clean Ni(111), ordered monolayer of the carboxylic acid C13H26O2 (R-COOH → RCOO* + ½ H2, R = dodecyl), 4.81 molecules/nm², 1 per cell by rev-vdW-DF2 (remark: not checked against measurements; uncertain by about 0.2 μB) -> change in slab spin moment due to the molecular overlayer (ferromagnetic state) 0.2 μB per molecule
bare Co(0001), ordered monolayer of the phosphonic acid C18H39O3P (R-PO(OH)2 → RPO3* + H2, R = octadecyl), 4.76 molecules per nm², 1 per cell by rev-vdW-DF2 (remark: not checked against measurements; uncertain by about 0.2 μB) -> change in slab spin moment due to the molecular overlayer (ferromagnetic state) 0.7 μB per molecule